MgCdPb<sub>2</sub>P<sub>4</sub> (space group I-4, no. 82) / PET-MAD-S 1.6 (machine-learned potential) / elastic modulus C<sub>44</sub>: 31.94 GPa / ν (Hill average): 0.322 / longitudinal wave speed c<sub>L</sub> in a polycrystal: 4.064 km s⁻¹ / speed of sound (shear waves, polycrystal): 2.084 km s⁻¹ / θ<sub>D</sub> from elastic constants: 232.2 K